With DFT-r2SCAN, we obtain for a Ga atom (bonded to 4 O; 3.33 Å from the defect) at an O vacancy holding two H (charge +2; as one H on metal and a hydroxyl; the missing O was bonded to 1 In, 1 Ga and 1 Zn; nearest metals Ga at 1.8 Å, In at 2.1 Å, Zn at 2.6 Å, Ga at 3.1 Å and Zn at 3.8 Å) in reduced-density amorphous InGaZnO4 (ρ = 4.75 g cm⁻³) (remark: such values missed their lab check; a learned potential made the glass) a ⁷¹Ga quadrupole coupling constant (C_Q) of -9.7 MHz and an electric-field-gradient (EFG) asymmetry η of 0.87.
With DFT-r2SCAN, we obtain for a Ga atom (bonded to 4 O; 3.50 Å from the defect) at an O vacancy holding two H (charge +2; as one H on metal and a hydroxyl; the missing O was bonded to 2 In and 1 Ga; nearest metals Ga at 1.9 Å, In at 2.3 Å, In at 2.3 Å, Ga at 3.6 Å and In at 3.7 Å) in In-Ga-O in the amorphous phase (In:Ga at. ratio 1:1) (remark: such values missed their lab check; a learned potential made the glass) a ⁷¹Ga quadrupole coupling constant (C_Q) of -19.0 MHz and an electric-field-gradient (EFG) asymmetry η of 0.36.